When antimony-doped Si3Ge (P-4m2) with [Sb_Si] = 1.5×10²¹ cm⁻³ (4.17% of that sublattice) (ordered alloy, periodic array of neutral dopants, site beside 2 Si and 2 Ge, at the undoped r2SCAN lattice, site symmetry mm2, no spin-orbit coupling) is calculated with TASK on r2SCAN geometries (remark: the same calculation in HSE06 missed its lab check; another form is close in energy, and other methods may prefer it), the cc component of the optical mass tensor for undoped host bands rigidly filled to the same electron density is 0.487 mₑ and the conductivity effective mass perpendicular to c (pristine host, rigid-band model, same electron density) is 0.438 mₑ.